Computed values

orthorhombic GeSiO4 in Pmmm, no. 47 / revTPSS / calculated minimum direct band gap 3.360 eV
WNiGa in P-62m / SCAN (remark: doubtful: it includes the strain energy of another functional's geometry) / E_form 0.1 eV atom⁻¹
orthorhombic Sc2Mn2NiRh3 in Fmmm, no. 69 / DFT-PBEsol / ΔE_mix vs. P4/mmm ScMnRh2 and P4/mmm ScMnNi2 3.030 meV atom⁻¹ / Hill-averaged Poisson ratio 0.323 / polycrystalline P-wave velocity 5.543 km s⁻¹ / transverse sound velocity v_t of the polycrystalline aggregate 2.832 km s⁻¹ / θ_D from the mean sound velocity 388.1 K
TiNb2Ni2Ru in I4/mmm / BEEF-vdW / E_form -0.3 eV atom⁻¹
cubic Ti3SiC in Pm-3m, no. 221 / SG4 / V/N 14 Å3/atom
orthorhombic Hf2TiN in Immm, no. 71 / r²SCAN+SOC / E_form -1.0 eV atom⁻¹
Ta2GeSi3 in Cm / DFT-r2SCAN / theoretical density 9.636 g/cm3 / mean NN distance 2.683 angstrom / cell length a 8.860 angstrom / lattice constant b 3.296 angstrom / lattice parameter c 6.595 angstrom / β (conventional cell) 111.8 degrees
monoclinic Nb2Ta in C2/m, no. 12 / r²SCAN+SOC / E_form 0.0 eV atom⁻¹
trigonal Mg2SeI2 in P-3m1, no. 164 / PET-OMAD-S+D3(BJ) (machine-learned potential) / V/N 26 Å3/atom
orthorhombic Ta2NbCN2 in Imm2, no. 44 / DFT-r2SCAN / DOS within ~0.4 eV of E_F 0.226 states/eV per atom
orthorhombic VWS4 in Amm2, no. 38, in the unit cell of NbWS4 / r²SCAN+D3(BJ) / DOS within ~0.2 eV of E_F 0.230 states/eV per atom / degree of spin polarisation around E_F -44.73 % / maximum site-projected spin moment 1.008 Bohr magnetons
tetragonal Ga2SnTe in I-42d, no. 122 / DFT-PBEsol / lowest ω_opt(Γ) (< 0 if imaginary) 44.48 cm⁻¹
orthorhombic Mn2Fe2HfZrSi4 in C222, no. 21, sheared by +5.4% between the [010] and [001] axes / DFT-r2SCAN / mean NN distance 2.412 angstrom / shortest Si–X distance (X in the first shell) 2.301 angstrom / distance from silicon to the furthest atom in its first coordination sphere 2.392 angstrom
rhombohedral LiIrSe2 in R-3m, no. 166, -3% equibiaxial strain in (11-20) / revPBE0 / calculated minimum direct band gap 2.422 eV
tetragonal Al8Ge in I4/mmm, no. 139 / AM05 / DOS within ~0.2 eV of E_F 0.400 states/eV per atom
orthorhombic Ta7Mo in Cmmm, no. 65, -2.4% biaxial (010) strain at constant perpendicular cell length / vdW-DF2 / DOS within ~0.2 eV of E_F 1.114 states/eV per atom